DFT results

Rb2CsTcO4 in I-4; HSE06; conduction-band effective mass 1.41 m0
BaGa6 in P4/mmm; PBEsol; E_f -0.3 eV per atom
BaSr2SnN in P4/mmm; MACE-MPA-0 (machine-learned potential); minimum optical phonon frequency ω_min at the Γ point (imaginary modes negative) 25.66 cm^-1
CuCdGaTe3 in Cm; PBEsol (remark: without LO-TO splitting); highest Γ-point phonon frequency 212 cm^-1
MgBiO3 in R-3, -1% biaxial strain in the (10-10) plane; BEEF-vdW; cell volume per atom 14 Å³/atom
W2CrSe4Te2 in P3m1, -3.6% uniaxial strain along [0001], other dimensions held; LDA+U (remark: not the ground state; doubtful); E_strain 4.781 meV per atom; σ (uniaxial, tension positive) -2.219 GPa
BaLuCuSe3 in Cmcm; SG4; K_0 54 GPa
K5AuI2Br2 in Cm; PBEsol; total (electronic + ionic) dielectric constant 6